Calculated properties

crystal & space group & theory & crystallographic density D$_x$ [g/cc] & mean nearest-neighbour (NN) spacing [angstrom] & lattice constant a [angstrom] & c-axis lattice parameter [angstrom] & mean bond length between the Na site and its 6 nearest neighbours [angstrom] \\
\hline
In$_2$NaClBr$_2$ & I4/mmm, tetragonal & DFT (r2SCAN) & 3.760 & 2.912 & 4.526 & 19.31 & 3.062 \\